Simulation summary

Q: What does scalar-relativistic Hartree-Fock give for a free pair of neutral chromium and osmium atoms (lowest electronic state found, relative to the separated-atom limit) (remark: not checked against measurements; lacks spin-orbit coupling, which matters here)?
A: The interaction potential at an internuclear distance of 1.6 Å is 9.940 eV, the interaction potential at an internuclear distance of 1.8 Å is 5.045 eV and the interaction potential at an internuclear distance of 2 Å is 2.686 eV.

Task: estimate the rev-vdW-DF2 result for EtCp adsorbed on Rh(111).
Answer: q_Bader(ads) -0.13 e, work function change upon adsorption at one adsorbate per 1.01 nm² -1.12 eV and highest harmonic wavenumber of the adsorbate 3088 cm^-1

Task: estimate the r2SCAN+rVV10 result for the reaction HfCp2Cl2 → C10H9Cl2Hf* + H* (by C-H scission, with the H going to the surface's N; HfCp2Cl2 = dichlorobis(cyclopentadienyl)hafnium) on clean TiN(100) (1.16 nm² supercell).
Answer: Bader atomic charge of the Ti atom taking part in the reaction, at the transition state 1.86 e, Bader atomic charge of the N atom taking part in the reaction, at the transition state -1.73 e, Bader atomic charge of the C atom taking part in the reaction, at the transition state -0.51 e and Bader atomic charge of the H atom taking part in the reaction, at the transition state 0.30 e

Q: What does one-shot HSE06 on r2SCAN+rVV10 orbitals and geometries give for a theta-Al₂O₃ (100) slab model (space group C2/m, 6 cation layers, no substrate) (indices based on a 11.8 × 2.9 × 5.6 Å unit cell, bare surfaces) (remark: this method missed its lab check; the k-mesh can miss a band edge)?
A: The E_vac − E_VBM(bulk) averaged over both surfaces is 7.88 eV.